Calculated properties

When gaseous HfMeCl (name: chloro(methyl)hafnium) is calculated with CCSD(T)//ωB97X-D3(BJ) (remark: not checked against measurements; spin-contaminated), the vertical ionisation energy (VIE) is 7.34 eV, the IP_ad is 7.03 eV, the vertical electron affinity EA_v is 0.75 eV and the adiabatic electron affinity is 0.89 eV. When gaseous PEt2 (name: diethylphosphorus) is calculated with CCSD(T)//ωB97X-D3(BJ) (remark: not checked against measurements), the vertical ionisation energy (VIE) is 7.94 eV, the IP_ad is 7.46 eV, the vertical electron affinity EA_v is 0.65 eV, the adiabatic electron affinity is 0.82 eV and the anion VDE is 0.87 eV. When gaseous TaF5(AsH3) (name: (arsine)pentafluorotantalum) is calculated with r2SCAN-D4//ωB97X-D3(BJ) (remark: not checked against measurements), the vertical ionisation energy (VIE) is 11.37 eV, the adiabatic ionization energy (cation is a weakly bound complex of fragments) is 9.58 eV, the vertical electron affinity EA_v is 0.37 eV, the adiabatic electron affinity is 0.78 eV and the anion VDE is 1.54 eV. When gaseous PO(OMe) (name: methoxooxophosphorus) is calculated with B2GP-PLYP-D3(BJ)//ωB97X-D3(BJ) (remark: not checked against measurements), the vertical ionisation energy (VIE) is 10.94 eV, the IP_ad is 10.41 eV, the adiabatic electron affinity is 0.23 eV and the anion VDE is 0.66 eV. We ran ωB97M-V//ωB97X-D3(BJ) on gaseous GeMe3(NC4H8) (name: trimethyl(pyrrolidino)germane) (remark: not checked against measurements) and found that its vertical ionisation energy (VIE) is 7.78 eV and its IP_ad is 6.98 eV. When gaseous Nb(NtBu)F2 (name: (tert-butylimido)difluoroniobium) is calculated with r2SCAN-D4//ωB97X-D3(BJ) (remark: not checked against measurements), the vertical ionisation energy (VIE) is 7.97 eV, the IP_ad is 7.53 eV, the vertical electron affinity EA_v is 0.94 eV, the adiabatic electron affinity is 1.05 eV and the anion VDE is 1.08 eV. We ran CCSD(T)//ωB97X-D3(BJ) on gaseous Mg(OH)(OiPr) (name: hydroxo(isopropoxo)magnesium) (remark: not checked against measurements) and found that its vertical ionisation energy (VIE) is 9.57 eV, its IP_ad is 9.08 eV, its adiabatic electron affinity is 0.35 eV and its anion VDE is 1.17 eV. We ran ωB97M-V//ωB97X-D3(BJ) on gaseous SiFCl2I (name: dichlorofluoroiodosilane) and found that its vertical ionisation energy (VIE) is 10.26 eV and its IP_ad is 9.85 eV. We ran PBE0-D3(BJ)//ωB97X-D3(BJ) on gaseous CoFCl (name: chlorofluorocobalt) (remark: not checked against measurements) and found that its vertical ionisation energy (VIE) is 10.77 eV, its IP_ad is 10.59 eV, its vertical electron affinity EA_v is 2.14 eV, its adiabatic electron affinity is 2.17 eV and its anion VDE is 2.27 eV. When gaseous AlCl(OEt) (name: chloro(ethoxo)aluminium) is calculated with r2SCAN-D4//ωB97X-D3(BJ) (remark: not checked against measurements), the vertical ionisation energy (VIE) is 8.61 eV, the IP_ad is 7.25 eV, the vertical electron affinity EA_v is 1.26 eV, the adiabatic electron affinity is 1.75 eV and the anion VDE is 2.25 eV. When gaseous ZnCl(NSi2H6) (name: chloro(disilylamido)zinc) is calculated with B2GP-PLYP-D3(BJ)//ωB97X-D3(BJ) (remark: not checked against measurements), the vertical ionisation energy (VIE) is 9.72 eV, the IP_ad is 9.20 eV, the adiabatic electron affinity is 0.98 eV and the anion VDE is 2.41 eV. When gaseous Ni(O2CH)2 (name: bis(formato)nickel) is calculated with ωB97M-V//ωB97X-D3(BJ) (remark: not checked against measurements; a ground state's spin is unsure), the vertical ionisation energy (VIE) is 10.87 eV, the IP_ad is 9.89 eV, the vertical electron affinity EA_v is 1.10 eV and the adiabatic electron affinity is 1.94 eV. We ran CCSD(T)//ωB97X-D3(BJ) on gaseous IrCl2 (name: iridium dichloride) (remark: not checked against measurements) and found that its vertical ionisation energy (VIE) is 10.00 eV, its IP_ad is 9.98 eV, its vertical electron affinity EA_v is 2.95 eV, its adiabatic electron affinity is 3.06 eV and its anion VDE is 3.18 eV. We ran PBE0-D3(BJ)//ωB97X-D3(BJ) on gaseous MoCl2Br2 (name: dibromodichloromolybdenum) (remark: not checked against measurements) and found that its vertical ionisation energy (VIE) is 8.70 eV, its IP_ad is 8.58 eV, its vertical electron affinity EA_v is 2.05 eV, its adiabatic electron affinity is 2.77 eV and its anion VDE is 3.44 eV. When gaseous Sc(OMe) (name: methoxoscandium) is calculated with r2SCAN-D4//ωB97X-D3(BJ) (remark: not checked against measurements; not a one-electron transition, so may not be a spectrum's first strong band), the vertical ionisation energy (VIE) is 5.88 eV. We ran CCSD(T)//ωB97X-D3(BJ) on gaseous SiOBr (name: bromooxosilicon) (remark: not checked against measurements) and found that its vertical ionisation energy (VIE) is 9.80 eV, its vertical electron affinity EA_v is 2.71 eV, its adiabatic electron affinity is 3.29 eV and its anion VDE is 3.75 eV. When gaseous IrCp(CO)(PF3) (name: carbonyl(cyclopentadienyl)(trifluorophosphine)iridium) is calculated with ωB97M-V//ωB97X-D3(BJ) (remark: not checked against measurements), the vertical ionisation energy (VIE) is 7.79 eV, the IP_ad is 7.36 eV, the adiabatic electron affinity is 0.33 eV and the anion VDE is 1.53 eV. When gaseous RuEt (name: ethylruthenium) is calculated with B2GP-PLYP-D3(BJ)//ωB97X-D3(BJ) (remark: not checked against measurements; a species has a lower, rearranged form), the vertical ionisation energy (VIE) is 7.26 eV, the adiabatic ionisation energy to the rearranged cation is 6.72 eV, the vertical electron affinity EA_v is 0.54 eV and the adiabatic electron affinity is 0.56 eV. We ran r2SCAN-D4//ωB97X-D3(BJ) on gaseous WF2(OH) (name: difluoro(hydroxo)tungsten) (remark: not checked against measurements; a ground state's spin is unsure) and found that its vertical ionisation energy (VIE) is 8.37 eV, its IP_ad is 7.54 eV, its vertical electron affinity EA_v is 0.92 eV and its adiabatic electron affinity is 0.99 eV. We ran PBE0-D3(BJ)//ωB97X-D3(BJ) on gaseous RuH4 (name: ruthenium tetrahydride) (remark: not checked against measurements) and found that its vertical ionisation energy (VIE) is 8.69 eV, its adiabatic ionisation energy to the rearranged cation is 7.88 eV, its vertical electron affinity EA_v is 0.32 eV, its adiabatic electron affinity is 0.81 eV and its anion VDE is 1.98 eV. We ran PBE0-D3(BJ)//ωB97X-D3(BJ) on gaseous SiF3(dmp) (name: (3-dimethylaminopropyl)trifluorosilane) (remark: not checked against measurements) and found that its vertical ionisation energy (VIE) is 9.64 eV and its adiabatic ionisation energy to the rearranged cation is 7.71 eV. When gaseous Ti(OMe)3 (name: trimethoxotitanium) is calculated with CCSD(T)//ωB97X-D3(BJ) (remark: not checked against measurements; a large triples correction), the vertical ionisation energy (VIE) is 6.80 eV. When gaseous AlBr2I (name: dibromoiodoaluminium) is calculated with PBE0-D3(BJ)//ωB97X-D3(BJ), the vertical ionisation energy (VIE) is 9.84 eV and the IP_ad is 9.67 eV. We ran r2SCAN-D4//ωB97X-D3(BJ) on gaseous C2F5CH2OH (name: 2,2,3,3,3-pentafluoro-1-propanol) (remark: this method's mean absolute error is over its lab check's limit) and found that its vertical ionisation energy (VIE) is 10.93 eV. When gaseous SiH2(NHtBu)2 (name: bis(tert-butylamino)silane (BTBAS)) is calculated with B2GP-PLYP-D3(BJ)//ωB97X-D3(BJ) (remark: not checked against measurements), the vertical ionisation energy (VIE) is 8.22 eV and the IP_ad is 7.93 eV. We ran PBE0-D3(BJ)//ωB97X-D3(BJ) on gaseous ReO2(NH2) (name: amidodioxorhenium) (remark: not checked against measurements) and found that its vertical ionisation energy (VIE) is 9.00 eV, its IP_ad is 8.88 eV, its vertical electron affinity EA_v is 0.83 eV, its adiabatic electron affinity is 1.54 eV and its anion VDE is 2.26 eV. We ran PBE0-D3(BJ)//ωB97X-D3(BJ) on gaseous RhO3 (name: rhodium trioxide) (remark: not checked against measurements) and found that its vertical ionisation energy (VIE) is 11.27 eV. We ran ωB97M-V//ωB97X-D3(BJ) on gaseous SnH3(OH) (name: trihydrido(hydroxo)tin) (remark: not checked against measurements) and found that its vertical ionisation energy (VIE) is 10.76 eV and its IP_ad is 10.23 eV. When gaseous AlCl2Br (name: bromodichloroaluminium) is calculated with B2GP-PLYP-D3(BJ)//ωB97X-D3(BJ), the vertical ionisation energy (VIE) is 11.31 eV and the IP_ad is 10.86 eV. When gaseous Se(OH)(OiPr) (name: hydroxo(isopropoxo)selenium) is calculated with ωB97M-V//ωB97X-D3(BJ) (remark: not checked against measurements), the vertical ionisation energy (VIE) is 8.70 eV and the adiabatic electron affinity is 0.73 eV. We ran r2SCAN-D4//ωB97X-D3(BJ) on gaseous nacnac (name: the neutral radical of the N,N'-dimethyl-2,4-pentanediiminato ligand) (remark: not checked against measurements) and found that its vertical ionisation energy (VIE) is 7.68 eV, its adiabatic ionisation energy to the rearranged cation is 4.55 eV, its vertical electron affinity EA_v is 1.27 eV and its anion VDE is 1.81 eV. We ran B2GP-PLYP-D3(BJ)//ωB97X-D3(BJ) on gaseous Ga(CF3)2 (name: bis(trifluoromethyl)gallium) (remark: not checked against measurements) and found that its vertical ionisation energy (VIE) is 9.15 eV, its IP_ad is 7.96 eV, its vertical electron affinity EA_v is 2.15 eV, its adiabatic electron affinity is 2.79 eV and its anion VDE is 3.37 eV.